First-principles data

Within r2SCAN+rVV10, a short-circuited W(110)/Hf0.5Zr0.5O2(001)/W(110) capacitor with a polar Pca2_1 film (8 cation planes thick, ordered alloy, bcc W strained to fit the film, abrupt single-domain model, polarization counted from cubic fluorite, with 1/2 O removed and 1/2 F added for each outermost cation at its top interface, polarized toward the top interface) (remark: not checked against measurements; includes any change in the interface's reconstruction) is found to have an energy change from the stoichiometric interface (relative to O2 and F2 at 0 K, uncorrected) of 0.21 eV per O replaced.